Simulation summary

According to MACE-MPA-0 (machine-learned potential), MgGeS3 (space group Pnma) has a G_VRH of 21.78 GPa, an E_VRH of 57.74 GPa, a polycrystalline Poisson's ratio ν (Hill average) of 0.325, a polycrystalline longitudinal sound velocity of 4.953 km/s, a polycrystalline shear wave velocity of 2.520 km/s and a θD from the mean sound velocity of 316.8 K. According to DFT-LDA, ZnHg2SSe2 (space group Cmc21) has a calculated band gap of 0.00 eV. At the MACE-MPA-0 (machine-learned potential) level, ScAgCr2O8 (space group I-4m2) shows an incompressibility of 88 GPa. At the r²SCAN level, Ti8Fe6IrPt (space group I4/mmm) (-2% biaxial strain in the (110) plane) shows a cell length a of 4.152 Å, a lattice parameter c of 24.22 Å, a mass per unit volume of 8.796 g/cm3, an avg. NN distance rNN of 2.540 Å, a shortest Fe–neighbor distance in the first coordination shell of 2.509 Å and a maximum distance from Fe to its first-shell neighbors of 2.558 Å. According to SevenNet-l3i5 (machine-learned potential), Bi5GeS4 (space group I4/m) has an incompressibility of 55 GPa. According to GGA-PBEsol, Au6CdBi (space group Pmm2) has a heat of formation of -0.05 eV/atom. At the r2SCAN+rVV10 level, Ni2Co7 (space group Immm) shows a magnetic moment of 1.59 μB/atom. According to PET-OMat-S (machine-learned potential), InGa6N4As3 (space group R3m) has a G_VRH of 41.44 GPa, an E_VRH of 107.4 GPa, a C11 of 137.3 GPa, a C12 of 58.72 GPa, a C13 of 52.42 GPa and a C33 of 195.3 GPa.